Calculated properties

PBEsol predicts that marcasite-type RuAs2 [Pnnm] has a calculated smallest direct gap of 0.791 eV.
PBEsol0 predicts that Ba3In2O3Se3 [Imm2] (on the lattice of Ba3In2O3S3) has a calculated smallest direct gap of 1.974 eV.
PBE+rVV10L predicts that Ge3O8Sn5 [Cm] has a calculated smallest direct gap of 1.934 eV.
Experimentally, unstrained BeO (P63mc) has a band gap of 10.6 eV. HSE06@PBE predicts that BeO [P42/mnm] (+2% biaxial strain in the (001) plane) has a calculated smallest direct gap of 8.801 eV.
revTPSS gives Al4Sb3P [P-43m] a calculated smallest direct gap of 1.014 eV.
HSE06@PBE predicts that Li3PS4 [I-42m] ((110)-plane biaxial strain: +0.75%) has a calculated smallest direct gap of 3.885 eV.
PW91 gives O8Ti3Zr [Cm] a calculated smallest direct gap of 2.614 eV.
rev-vdW-DF2 predicts that BaO6SrZr2 [Fm-3m] ((001)-plane biaxial strain: -1.6%) has a calculated smallest direct gap of 3.364 eV.